RPBE run on Ir-substituting Cu at the [001] symmetric tilt Σ5 (310) grain boundary in CsCl-type IrAl, areal solute density 1/0.85 nm⁻² (remark: not checked against measurements) finished: impurity segregation energy at the most favourable site with respect to a substitutional lattice site in bulk IrAl (negative = exothermic) = -0.45 eV
r2SCAN run on Cl substituting for Ir at the metastable form of the coincidence interface of IrAl(110) with O-terminated α-quartz SiO2(0001), most open Ir site substituted (one solute per 1.27 nm²), 10:6 commensurate cells, misorientation 0°, SiO2 strains 1.4% and -0.6% (remark: not checked against measurements; an idealized interface, with no sites tried inside the SiO2; the partner has distorted; the clean interface may be only metastable; the host has moments that may be an artifact; the solute relaxes over 1 Å off that site) finished: E_seg vs. substitutional solute in bulk IrAl (E_seg < 0: segregation favored) = -5.96 eV